Calculated properties

r²SCAN gives sodium at the silicon position in β-trisilicon tetranitride (P63/m) (charge state -3) a d(Na–N) for the 2 closest N atoms of 2.05 angstrom, a Na–N stretching force constant for the 2 nearest N neighbors of 8.7 eV/Å², a distance between Na and its 3rd closest N neighbor of 2.07 angstrom, a Na–N bond-stretching force constant k (3rd closest N atom) of 8.1 eV/Å², a 4th shortest Na–N interatomic distance of 2.08 angstrom and a spring constant along the line from sodium to the 4th closest nitrogen atom of 7.7 eV/Å².
HSE06 on r2SCAN geometries predicts that an O atom (of a hydroxyl; neighbours Ga at 1.97 Å (which has 4 O), Zn at 2.00 Å (4 O), Zn at 2.08 Å (4 O); H at 1.013 Å; 1.01 Å from the defect) at interstitial H (charge +1; as a hydroxyl; nearest metals Ga at 2.5 Å, Zn at 2.6 Å, Zn at 2.6 Å, Zn at 2.7 Å and Zn at 2.7 Å) in amorphous InGaZnO_x (In/Ga/Zn molar ratio 1/3/2) (remark: such values missed their lab check; a learned potential made the glass; the sign means little, as η is near 1) has an oxygen-17 quadrupolar coupling C_Q of -3.56 MHz and a quadrupolar asymmetry parameter η_Q of 0.93.
PBEsol (partly with r2SCAN force constants) + T-matrix and Boltzmann transport predicts that iron at the gallium position in rhombohedral IGZO (R3m) (ordered cell, q = +1, 4 unpaired spins, no phonon-electron scattering, isotropic average) (remark: the same calculation in r2SCAN missed its lab check on dopants that give free carriers; the defect's scattering is probably a little low; leaves out scattering by the defect's spin or reorientation; the change in the bonds probably reaches beyond the atoms calculated; the real, disordered material conducts heat much less well) has a critical defect density n_c for a 10% loss of lattice thermal conductivity (LTC) at 300 K of 3.3e+20 cm^-3.
rev-vdW-DF2 predicts that cyclo-C(CH2CH3)CHCH(O)CHCH adsorbed on Ru(10-11) (remark: this method missed its lab check) has a formation energy (gas-phase references: CH4, H2O, H2) of 4.75 eV.
HSE06 at r2SCAN's lattice predicts that a defect pair of silicon at the zirconium position and carbon at the oxygen position in m-zirconium(IV) oxide (charge +2, at a 3-fold site of O, C1 symmetry, local vibrational mode: the 2nd highest of 2) (remark: its lab check passed, but had no case like this) has a vibrational frequency in the harmonic approximation of 912 cm^-1.
r2SCAN+rVV10 predicts that a rutile TiO2 supercell (8 formula units) containing 1 oxygen vacancy and 2 Al substituting for Ti (most energetically favorable configuration examined, (100) film with +2% biaxial misfit strain, symmetry P1) (remark: not checked against measurements) has an effective CN of Ti atoms of 5.3, a maximum deviation of titanium from its ideal crystallographic position of 0.44 angstrom and a maximum deviation of oxygen from its ideal crystallographic position of 0.29 angstrom.
HSE predicts that an O vacancy near the interface of amorphous SiO2 on amorphous InGaZnO4 (model 2) (5.2 Å into the amorphous InGaZnO4 from interface 1, at a site bonded to 1 Ga + 1 In + 2 Zn) (remark: one site in one model; a metastable level; the glass itself may hold the carrier; not converged with the cell's size; this method missed its lab check) has an ε_vert(+1→0) − E_VBM(a-InGaZnO4) of 3.03 eV, a Franck-Condon shift in the final state of the +1 → 0 charge transition of 0.99 eV, an ε_vert(0→+1) − E_VBM(a-InGaZnO4) of 0.90 eV, a Franck-Condon shift in the final state of the 0 → +1 charge transition of 1.14 eV and a configuration-coordinate difference ΔQ between the +1 and 0 charge states of 4.5 amu^½ Å.
scalar-relativistic LDA gives the isolated neutral Ar–Ba diatomic system (lowest potential curve found, separated-atom asymptote set to zero) (remark: not checked against measurements) a potential energy of interaction with the atoms 2 Å apart of 5.704 eV, a potential energy of interaction with the atoms 2.2 Å apart of 2.720 eV, a potential energy of interaction with the atoms 2.4 Å apart of 1.242 eV, a potential energy of interaction with the atoms 2.6 Å apart of 0.548 eV, a potential energy of interaction with the atoms 2.8 Å apart of 0.240 eV and a potential energy of interaction with the atoms 3 Å apart of 0.108 eV.
r²SCAN predicts that wurtzite GaN with Ca on 4.17% of the cation sites and Ti on 4.17% of the cation sites (stress-free, one quasi-random Ga44Ca2Ti2N48 cell) (remark: not checked against measurements) has a basal-plane static dielectric constant at fixed strain of 10.11 and a low-frequency dielectric constant for E ∥ c, clamped cell of 11.34.
r²SCAN predicts that Cu3Au-type Al3Zr(111) with one adsorbed chlorine atom per surface cell (116 Å² surface supercell) (remark: not checked against measurements; a wider cell would probably scatter more) has a k∥-conserving fraction of electron reflection of 0.79 and a probability of electron reflection into another band of 0.22.
r²SCAN gives Mg replacing In at the I_1 fault, (0001) plane, in hexagonal indium mononitride (P63mc) (charge state -1) (remark: not checked against measurements) a dopant segregation energy at the site closest to the fault plane, taken from the side of the polar fault with the lower dopant energy, negative values meaning segregation is favored of 0.094 eV and a dopant segregation energy at the most favorable site near the fault, taken from the side of the polar fault with the lower dopant energy, negative values meaning segregation is favored of 0.000 eV.
harmonic transition-state theory on optB88-vdW//rev-vdW-DF2 gives WOF4* → WOF3* + F* on the Si-terminated tetragonal WSi2(112) surface (remark: the same calculation in rev-vdW-DF2 missed its lab check on barriers; the saddle is mainly another motion than the bond's breaking) a log10 k_fwd (s⁻¹) at 200 °C of 11.6, a log10 k_fwd (s⁻¹) at 300 °C of 11.8, a log10 k_fwd (s⁻¹) at 400 °C of 11.8, a log₁₀(k_−1/s⁻¹), reverse step, per site with θ = 1 for each reacting adsorbate, T = 300 °C of -7.6 and a log10 of the reaction probability per incident gas molecule at 300 °C of 0.0.
RPBE + transition-state theory with a kT/h prefactor gives a Ga dangling bond (backed by two As and one O) near the interface of Al2O3 on Ga-terminated GaAs(001) (0.8 Å into the GaAs from interface 1, the upper cation-terminated (001) face of GaAs against Al2O3, total charge 0, reaction: Ga• + H2O → Ga-OH + H) (remark: one path at one site in one model; the released atom ends up bonded, not free; an end point may not be fully relaxed; the products have a lower arrangement; not checked against measurements) a decadic logarithm of the ZPVE-corrected rate constant of the reverse reaction in s⁻¹ at 125 °C of 8.8 and a decadic logarithm of the ZPVE-corrected rate constant of the reverse reaction in s⁻¹ at 400 °C of 10.7.
r²SCAN gives the 10 O atoms (those within 4 Å of the defect) at interstitial H (charge -1; as H on metal; nearest metals Zn at 1.6 Å, Zn at 1.7 Å, In at 2.7 Å, In at 3.4 Å and Ga at 3.6 Å) in amorphous InGaZnO_x (In/Ga/Zn molar ratio 5/1/6) (remark: not checked against measurements; a learned potential made the glass; usually not the lowest form at this charge; includes a lasting rearrangement of the glass; without the cell's charged background, about 0.2 eV higher per unit of positive charge) a mean initial-state chemical shift in O 1s binding energy with respect to the same sites in the defect-free host of -0.37 eV.
r²SCAN gives the 18 Ga atoms in amorphous InGaZnO_x (In/Ga/Zn molar ratio 2/1/1) (defect-free, melt-quenched sample 4) (remark: not checked against measurements; a learned potential made the glass) a SD over atoms of the Ga 1s chemical shift (initial state) of 0.20 eV, a lowest Ga 1s binding energy relative to the mean over Ga atoms (initial state) of -0.45 eV and a most positive initial-state Ga 1s chemical shift from the average binding energy of these gallium atoms of 0.32 eV.
LAK on r2SCAN geometries gives an O atom (bonded to 1 Ga and 2 Zn; 2.67 Å from the defect) at interstitial H (charge -1; as a hydroxyl; nearest metals Zn at 2.4 Å, Zn at 2.5 Å, Zn at 2.6 Å, Ga at 2.6 Å and Zn at 3.0 Å) in amorphous InGaZnO_x (In/Ga/Zn molar ratio 1/3/6) (remark: such values missed their lab check; a learned potential made the glass; metals trap two of the electrons, and in HSE06 such forms are almost never as stable as charge +1; includes a lasting rearrangement of the glass) an oxygen-17 quadrupolar coupling C_Q of -3.90 MHz.
r2SCAN+rVV10 predicts that (2,4-dimethylpentadienyl)(ethylcyclopentadienyl)ruthenium adsorbed on bare Cu(111) (coverage 0.67 × 10¹⁴ cm⁻², molecular state) has a total Bader charge summed over the adsorbate atoms, net of nuclear charge of 0.06 e and a work function change upon adsorption of -1.17 eV.
scalar-relativistic LDA gives the isolated neutral Ne–Al diatomic system (lowest potential curve found, separated-atom asymptote set to zero) (remark: not checked against measurements) a potential energy of interaction with the atoms 2.6 Å apart of -0.011 eV, a potential energy of interaction with the atoms 2.8 Å apart of -0.038 eV and a potential energy of interaction with the atoms 3 Å apart of -0.044 eV.
r2SCAN+rVV10 predicts that the etch step *AlF + HCl(g) → *AlF-Cl + H (on 1 N) (HCl splitting its H-Cl bond) on AlN(10-10), with one F on each top Al and one H on each top N (0.93 nm² cell) has a r(Al–Cl) (newly formed bond, product) of 2.11 angstrom.
r2SCAN+rVV10//rev-vdW-DF2 predicts that Ti(N(CH3)2)2Cl adsorbed on N/Ti-terminated TiN(100) (remark: the same calculation in rev-vdW-DF2 missed its lab check) has an E_f [Ti(s)/CH4(g)/NH3(g)/HCl(g)/H2(g) references] of -0.70 eV.
GGA-PBEsol gives wurtzite AlN co-doped with Be (8.33% of cation sites) and Ti (8.33% of cation sites) (zero stress, one Al40Be4Ti4N48 special quasirandom structure (SQS)) a basal-plane static dielectric constant at fixed strain of 9.40 and a low-frequency dielectric constant for E ∥ c, clamped cell of 12.29.
RPBE predicts that the hop of a single Pt impurity into an adjacent Au vacancy in cubic gold (Fm-3m) (hop length 2.92 Å, hop vector (0, 0.5, 0.5) in units of the lattice vectors a, b, c) (remark: not checked against measurements) has an energy barrier E_b of 0.91 eV.
r2SCAN-D4//ωB97X-D3(BJ) gives gaseous IrCl (name: iridium monochloride) (remark: not checked against measurements; not a one-electron transition, so may not be a spectrum's first strong band) an IP_vert of 9.11 eV.
harmonic transition-state theory on r2SCAN+rVV10//rev-vdW-DF2 predicts that the reaction ScCpCl* → Sc(Cp)* + Cl* on Sc/Si-terminated ScSi(010) (axes c < a < b) (remark: the same calculation in rev-vdW-DF2 missed its lab check on barriers; the program warned about an electronic state) has a log10 k_fwd (s⁻¹) at 200 °C of 3.8, a log10 k_fwd (s⁻¹) at 300 °C of 5.4, a log10 k_fwd (s⁻¹) at 400 °C of 6.6 and a log₁₀(k_−1/s⁻¹), reverse step, per site with θ = 1 for each reacting adsorbate, T = 300 °C of 12.0.